First-principles data

Calculations on the aqueous equilibrium [Pd(H2O)4]²⁺ + C3H2O4²⁻ ⇌ [Pd(C3H2O4)(H2O)2] + 2 H2O (ligand, in any protonation state: malonate) with ωB97M-V/SMD//B3LYP-D4 with no outer waters (remark: this method missed its lab check; the method's mean absolute error on like measurements is 8.1 log units) yield a log10 of the binding constant at 25 °C of 25.2 and a standard Gibbs energy of reaction at 25 °C of -144.0 kJ/mol.
With PBE0-D3(BJ)/SMD//B3LYP-D4 with 12 explicit outer waters, we obtain for the aqueous equilibrium [Co(H2O)6]²⁺ + C2H3O2⁻ ⇌ [Co(C2H3O2)(H2O)5]⁺ + H2O (ligand, in any protonation state: acetate) (remark: the same calculation in ωB97M-V/SMD missed its lab check; the method's mean absolute error on like measurements is 2.2 log units) a log10 of the binding constant at 25 °C of 2.9.
With PBE0-D3(BJ)/SMD//B3LYP-D4 with no outer waters, we obtain for the aqueous equilibrium [Cd(H2O)7]²⁺ + C2H4NO2⁻ ⇌ [Cd(C2H4NO2)(H2O)4]⁺ + 3 H2O (ligand, in any protonation state: glycinate) (remark: the same calculation in ωB97M-V/SMD missed its lab check; the method's mean absolute error on like measurements is 8.8 log units) a log10 of the binding constant at 25 °C of 14.4.
Calculations on the ligand substitution [Cd(H₂O)₇]²⁺ + C₂H₃N₃ ⇄ [Cd(C₂H₃N₃)(H₂O)₅]²⁺ + 2 H₂O in aqueous medium (ligand, in any protonation state: 1,2,4-triazole) with ωB97M-V/SMD//B3LYP-D4 with 12 explicit outer waters (remark: this method missed its lab check; the method's mean absolute error on like measurements is 1.8 log units) yield a log10 of the binding constant at 25 °C of 3.5 and a standard Gibbs energy of reaction at 25 °C of -20.1 kJ/mol.
With PBE0-D3(BJ)/SMD//B3LYP-D4 with 12 explicit outer waters, we obtain for the aqueous equilibrium [Ga(H2O)6]³⁺ + C10H12N2O8⁴⁻ ⇌ [Ga(C10H12N2O8)]⁻ + 6 H2O (ligand, in any protonation state: ethylenediaminetetraacetate) (remark: the same calculation in ωB97M-V/SMD missed its lab check; the method's mean absolute error on like measurements is 2.2 log units; a structure keeps a stray imaginary mode) a log10 of the binding constant at 25 °C of 41.4.
Calculations on the aqueous equilibrium [CeF4(H2O)4]⁻ + F⁻ ⇌ [CeF5(H2O)]²⁻ + 3 H2O with r2SCAN-D4/SMD//B3LYP-D4 with 12 explicit outer waters (remark: the same calculation in ωB97M-V/SMD missed its lab check; the method's mean absolute error on like measurements is 1.9 log units; Ce's f orbital was held fixed, which can move it by several kJ/mol) yield a log10 of the binding constant at 25 °C of -2.6.
Calculations on the reaction [Mn(H₂O)₆]²⁺ + C₂O₄²⁻ ⇌ [Mn(C₂O₄)(H₂O)₄] + 2 H₂O in aqueous solution (ligand, in any protonation state: oxalate) with ωB97M-V/SMD//B3LYP-D4 with 12 explicit outer waters (remark: this method missed its lab check; the method's mean absolute error on like measurements is 1.8 log units) yield a log10 of the binding constant at 25 °C of 6.6 and a standard Gibbs energy of reaction at 25 °C of -37.6 kJ/mol.
With r2SCAN-D4/SMD//B3LYP-D4 with 12 explicit outer waters, we obtain for the aqueous complexation reaction [In(H₂O)₆]³⁺ + NCS⁻ = [In(NCS)(H₂O)₅]²⁺ + H₂O (ligand, in any protonation state: thiocyanate) (remark: the same calculation in ωB97M-V/SMD missed its lab check; the method's mean absolute error on like measurements is 1.9 log units) a log10 of the binding constant at 25 °C of 2.8.
Calculations on the reaction [Zn(H₂O)₆]²⁺ + C₂H₆O₇P₂²⁻ ⇌ [Zn(C₂H₆O₇P₂)(H₂O)₄] + 2 H₂O in aqueous solution (ligand, in any protonation state: 1-hydroxyethane-1,1-diphosphonate) with PBE0-D3(BJ)/SMD//B3LYP-D4 with no outer waters (remark: the same calculation in ωB97M-V/SMD missed its lab check; the method's mean absolute error on like measurements is 8.8 log units) yield a log10 of the binding constant at 25 °C of 12.9.
With ωB97M-V/SMD//B3LYP-D4 with 12 explicit outer waters, we obtain for the aqueous equilibrium [Sn(H2O)5]²⁺ + C2H3N3 ⇌ [Sn(C2H3N3)(H2O)3]²⁺ + 2 H2O (ligand, in any protonation state: 1,2,4-triazole) (remark: this method missed its lab check; the method's mean absolute error on like measurements is 1.8 log units) a log10 of the binding constant at 25 °C of 1.1 and a standard Gibbs energy of reaction at 25 °C of -6.6 kJ/mol.
Calculations on the complex formation equilibrium [Bi(NH₃)₄(H₂O)₄]³⁺ + NH₃ ⇄ [Bi(NH₃)₅(H₂O)₂]³⁺ + 2 H₂O in aqueous medium with LC-ωPBE-D3(BJ)/SMD//B3LYP-D4 with no outer waters (remark: the same calculation in ωB97M-V/SMD missed its lab check; the method's mean absolute error on like measurements is 8.8 log units) yield a log10 of the binding constant at 25 °C of 3.4.
With r2SCAN-D4/SMD//B3LYP-D4 with 12 explicit outer waters, we obtain for the aqueous equilibrium [Ru(H2O)6]³⁺ + C7H5O2⁻ ⇌ [Ru(C7H5O2)(H2O)5]²⁺ + H2O (ligand, in any protonation state: benzoate) (remark: the same calculation in ωB97M-V/SMD missed its lab check; the method's mean absolute error on like measurements is 1.9 log units) a log10 of the binding constant at 25 °C of 7.2.
Calculations on F⁻ coordination to aqueous [SnF₂(H₂O)₄]²⁺ forming [SnF₃(H₂O)₃]⁺ and releasing H₂O with r2SCAN-D4/SMD//B3LYP-D4 with no outer waters (remark: the same calculation in ωB97M-V/SMD missed its lab check; the method's mean absolute error on like measurements is 8.8 log units) yield a log10 of the binding constant at 25 °C of 29.0.
Calculations on the aqueous equilibrium [Pb(H2O)6]²⁺ + C3H2O4²⁻ ⇌ [Pb(C3H2O4)(H2O)3] + 3 H2O (ligand, in any protonation state: malonate) with ωB97M-V/SMD//B3LYP-D4 with no outer waters (remark: this method missed its lab check; the method's mean absolute error on like measurements is 8.1 log units) yield a log10 of the binding constant at 25 °C of 12.2 and a standard Gibbs energy of reaction at 25 °C of -69.5 kJ/mol.
With ωB97M-V/SMD//B3LYP-D4 with no outer waters, we obtain for the complex formation equilibrium [Co(H₂O)₆]³⁺ + C₂H₇NO ⇄ [Co(C₂H₇NO)(H₂O)₄]³⁺ + 2 H₂O in aqueous medium (ligand, in any protonation state: ethanolamine) (remark: this method missed its lab check; the method's mean absolute error on like measurements is 8.1 log units) a log10 of the binding constant at 25 °C of 16.2 and a standard Gibbs energy of reaction at 25 °C of -92.2 kJ/mol.
With r2SCAN-D4/SMD//B3LYP-D4 with 12 explicit outer waters, we obtain for the aqueous equilibrium [La(H2O)9]³⁺ + C6H4O2²⁻ ⇌ [La(C6H4O2)(H2O)6]⁺ + 3 H2O (ligand, in any protonation state: catecholate) (remark: the same calculation in ωB97M-V/SMD missed its lab check; the method's mean absolute error on like measurements is 1.9 log units) a log10 of the binding constant at 25 °C of 11.5.
With r2SCAN-D4/SMD//B3LYP-D4 with 12 explicit outer waters, we obtain for the aqueous ligand substitution [SiF₄(H₂O)₂] + F⁻ → [SiF₅(H₂O)]⁻ + H₂O (remark: the same calculation in ωB97M-V/SMD missed its lab check; the method's mean absolute error on like measurements is 1.9 log units) a log10 of the binding constant at 25 °C of 4.6.
With LC-ωPBE-D3(BJ)/SMD//B3LYP-D4 with no outer waters, we obtain for the complex-formation step [Fe(CN)(H₂O)₅]⁺ + CN⁻ → [Fe(CN)₂(H₂O)₄] + H₂O in aqueous medium (ligand, in any protonation state: cyanide) (remark: the same calculation in ωB97M-V/SMD missed its lab check; the method's mean absolute error on like measurements is 8.8 log units) a log10 of the binding constant at 25 °C of 8.5.
Calculations on the displacement of one H₂O from [Pb(HO₂)(H₂O₂)(OH)] by HO₂⁻ to yield [Pb(HO₂)₃]⁻ in water (ligand, in any protonation state: peroxide) with ωB97M-V/SMD//B3LYP-D4 with no outer waters (remark: this method missed its lab check; the method's mean absolute error on like measurements is 8.1 log units) yield a log10 of the binding constant at 25 °C of 10.0 and a standard Gibbs energy of reaction at 25 °C of -57.0 kJ/mol.
With ωB97M-V/SMD//B3LYP-D4 with no outer waters, we obtain for [Pd(H₂O)₄]²⁺ + C₃H₃N₂⁻ = [Pd(C₃H₄N₂)(OH)(H₂O)₂]⁺ + H₂O (aqueous) (ligand, in any protonation state: imidazole) (remark: this method missed its lab check; the method's mean absolute error on like measurements is 8.1 log units) a log10 of the binding constant at 25 °C of 30.7 and a standard Gibbs energy of reaction at 25 °C of -175.0 kJ/mol.
Calculations on the binding of F⁻ to [Cd(H₂O)₇]²⁺ in water to give [CdF(H₂O)₅]⁺ and 2 H₂O with ωB97M-V/SMD//B3LYP-D4 with 12 explicit outer waters plus a DLPNO-CCSD(T) correction found without them (remark: the same calculation in ωB97M-V/SMD missed its lab check; the method's mean absolute error on like measurements is 2.3 log units) yield a log10 of the binding constant at 25 °C of 3.8.
With ωB97M-V/C-PCM//B3LYP-D4 with no outer waters, we obtain for the aqueous equilibrium [Ru(NH3)5(H2O)]²⁺ + NH3 ⇌ [Ru(NH3)6]²⁺ + H2O (remark: the same calculation in ωB97M-V/SMD missed its lab check) a log10 of the binding constant at 25 °C of 5.7.
Calculations on NH₃ binding to [Fe(NH₃)₂(H₂O)₄]³⁺ in water (giving [Fe(NH₃)₃(H₂O)₃]³⁺ + H₂O) with ωB97M-V/SMD//B3LYP-D4 with no outer waters (remark: this method missed its lab check; the method's mean absolute error on like measurements is 8.1 log units) yield a log10 of the binding constant at 25 °C of 6.1 and a standard Gibbs energy of reaction at 25 °C of -34.8 kJ/mol.
With ωB97M-V/SMD//B3LYP-D4 with no outer waters, we obtain for the aqueous equilibrium [Ce(H2O)8]³⁺ + NH3 ⇌ [Ce(NH3)(H2O)8]³⁺ (remark: this method missed its lab check; the method's mean absolute error on like measurements is 8.1 log units) a log10 of the binding constant at 25 °C of 0.1 and a standard Gibbs energy of reaction at 25 °C of -0.7 kJ/mol.